Within transition-state theory on r2SCAN+rVV10, the reaction O-H* + Ru(chd)(CO)3 → O-Ru(CO)3(chd·H)* (Ru(chd)(CO)3 = tricarbonyl(1,3-cyclohexadiene)ruthenium) at a full inhibitor layer of (dimethylamino)trimethylsilane (bound by SiMe3(NMe2) + H* → SiC3H9* + C2H7N; 2.8 per nm²), less one molecule per cell, on amorphous SiO<sub>2</sub> film surface with an areal OH density of 4.1/nm² (cell footprint 1.45 nm², gas pressure set to 10 Pa) (remark: not checked against measurements; one patch of a glass that a learned potential made; the slab has a lower form; with estimated vibrations) is found to have a log10 of the prefactor of the reaction from the adsorbed state in s⁻¹ (250 °C) of 12.5 and a log10 of the rate constant of the reaction from the adsorbed state in s⁻¹ (250 °C) of -4.7.

Within transition-state theory on r2SCAN+rVV10, the reaction [C6H15O3Si]* + Hf(MeCp)2Me(OMe) → Me* + [C6H15O3Si]Hf(MeCp)2(OMe)* (Hf(MeCp)2Me(OMe) = methoxo(methyl)bis(methylcyclopentadienyl)hafnium) at a full inhibitor layer of trimethoxy(propyl)silane (bound by Si(nPr)(OMe)3 → SiC6H15O3* + ½ H2; 1.9 per nm²) on bare Ru(0001) (1.57 nm² cell, gas at 10 Pa) (remark: not checked against measurements; with estimated vibrations) is found to have a log10 of the prefactor of the reaction from the adsorbed state in s⁻¹ (250 °C) of 10.5 and a log10 of the rate constant of the reaction from the adsorbed state in s⁻¹ (250 °C) of -8.7.

Within transition-state theory on r2SCAN+rVV10, the reaction Hf(OtBu)4 → Hf(OtBu)3* + OtBu* (Hf(OtBu)4 = tetrakis(tert-butoxo)hafnium) on bare W(110) (1.48 nm² cell, gas at 10 Pa) (remark: this method missed its lab check on sticking probabilities; crowded by its periodic images; with estimated vibrations) is found to have a log10 of the prefactor of the reaction from the adsorbed state in s⁻¹ (250 °C) of 13.3 and a log10 of the rate constant of the reaction from the adsorbed state in s⁻¹ (250 °C) of 8.6.

Within transition-state theory on r2SCAN+rVV10, the reaction N-H* + Ru(cymene)(chd) → N-Ru(cymene)(chd·H)* (Ru(cymene)(chd) = (1,3-cyclohexadiene)(p-cymene)ruthenium) at a full inhibitor layer of acetylacetone (enol) (bound by Hacac + NH2* → C5H7O2* + NH3; 3.4 per nm²), less one molecule per cell, on amorphous Si<sub>3</sub>N<sub>4</sub> with surface densities of 4.3 NH<sub>2</sub> and 4.3 NH per nm² (cell footprint 1.16 nm², gas pressure set to 10 Pa) (remark: not checked against measurements; a higher saddle may lie on the way; a spectator ligand has slipped on or left its metal; crowded by its periodic images; from a constrained structure, not a true saddle; its edge-sharing tetrahedra may be unusually reactive; one patch of a glass that a learned potential made; the slab has a lower form; with estimated vibrations) is found to have a log10 of the prefactor of the reaction from the adsorbed state in s⁻¹ (250 °C) of 14.2 and a log10 of the rate constant of the reaction from the adsorbed state in s⁻¹ (250 °C) of -31.3.

The reaction [C4H9S]* + Ru(EtCp)2 → EtCp* + [C4H9S]Ru(EtCp) (Ru(EtCp)2 = bis(ethylcyclopentadienyl)ruthenium) at a full inhibitor layer of butanethiol (bound by BuSH → C4H9S* + ½ H2; 5.6 per nm²) on bare (100) face of TiN (cell footprint 1.78 nm², gas pressure set to 10 Pa) was studied in transition-state theory on r2SCAN+rVV10 (remark: not checked against measurements; from a constrained structure, not a true saddle; its electronic state is in doubt; the reference layer relaxed to a lower form; with estimated vibrations), where its log10 of the prefactor of the reaction from the adsorbed state in s⁻¹ (250 °C) equals 13.5 and its log10 of the rate constant of the reaction from the adsorbed state in s⁻¹ (250 °C) equals -59.5.